{"formula": "SnTiS₂Se₂", "sg": "P2/m", "case": "2D form, 2 layers thick", "xc": "PBE+D3(BJ)", "cleavage energy [J m⁻²]": 0.40}
{"formula": "GeBi2Te4", "sg": "R-3m", "case": "sheet, 1 layer", "xc": "rev-vdW-DF2", "cleavage energy [J m⁻²]": 0.33}
{"formula": "2H-GaS", "case": "2D form, 4 layers thick", "xc": "PBE+D3(BJ)", "cleavage energy [J m⁻²]": 0.31}
{"formula": "PbO", "sg": "P4/nmm", "case": "2D form, 1L", "xc": "LDA", "cleavage energy [J m⁻²]": 0.34}